Calculations on the elementary step CH2C(CH2)CH2O* + O* → CH2C(CH2)CHO* + OH* on Ru(0001) with RPBE//rev-vdW-DF2 yield an activation barrier from reactants adsorbed at infinite separation of 1.47 eV.

Calculations on the surface reaction AlH(CH3)2Cl* + Rh(CO)2* ⟶ Al(CH3)2Cl* + RhH(CO)2* on the Al/Rh-terminated RhAl(110) slab with rev-vdW-DF2 (remark: this method missed its lab check; a bond is so stretched that an adsorbate may be little more than its pieces; the saddle has no imaginary mode on a rigid slab; the barrier may be far too high, as the path may not begin at the reactant's lowest pose) yield an activation barrier from reactants adsorbed at infinite separation of 0.93 eV.

Calculations on the elementary step Ir(CH2CHCH2)(CO)3* + O* → Ir(CH2CHCH)(CO)3* + OH* on Ir(111) with rev-vdW-DF2 (remark: this method missed its lab check; a bond is so stretched that an adsorbate may be little more than its pieces; a ligand is bound by another atom than usual) yield an activation barrier from reactants adsorbed at infinite separation of 1.37 eV.

Calculations on the elementary step MoHOCl3* + H* → MoOCl3* + H2* on Mo(110) with RPBE//rev-vdW-DF2 (remark: only an estimate, as no saddle converged) yield an activation barrier from reactants adsorbed at infinite separation of 0.94 eV.

With optB88-vdW//rev-vdW-DF2, we obtain for the reaction Rh(acac)(CO)2* + O* → Rh(CH3C(O)CHC(CH2)O)(CO)2* + OH* on Rh(111) (acac: acetylacetonate) (remark: the same calculation in rev-vdW-DF2 missed its lab check; the barrier may be too low, as DFT didn't follow the whole path) an activation barrier from reactants adsorbed at infinite separation of 0.93 eV.

With r2SCAN+rVV10//rev-vdW-DF2, we obtain for the reaction Al(CH3)2* + CuI* → Al(CH3)2I* + Cu* on Cu(111) (remark: the same calculation in rev-vdW-DF2 missed its lab check; the saddle is only one stage's, and another may be higher; DFT didn't follow the whole path) an activation barrier from reactants adsorbed at infinite separation of 0.07 eV.

With rev-vdW-DF2, we obtain for the reaction H2O* + O* → 2 OH* on Si-terminated hexagonal MoSi2(10-11) (remark: this method missed its lab check) an activation barrier from reactants adsorbed at infinite separation of 0.09 eV.

With rev-vdW-DF2, we obtain for the reaction TiI4* + SiI3* → TiI3* + SiI4* on Si-terminated TiSi(210) (axes b < c < a) (remark: this method missed its lab check; an adsorbate has partly split; close to its periodic image, so may depend on the cell's size; a lower path, on which other bonds change too, may exist; a much lower path may exist) an activation barrier from reactants adsorbed at infinite separation of 2.49 eV.